| formula | system | functional | remark | IR band intensity per simulation cell (electric field along the surface normal) [km/mol] |
|---|---|---|---|---|
| OH-terminated α-cristobalite SiO2(101) with 4.9 single Si-OH groups per nm² | band of the C-C stretch of CH2 bonded to two C (mixed with the bend of CH bonded to two C and Ru; one mode per cell) at the reacting site after the step Ru(chd)(CO)3 → Ru(chd)(CO)2* + CO (chd = 1,3-cyclohexadiene), 1.6 nm² cell | PBEsol | not checked against measurements; the product may have lower forms | 0.4 |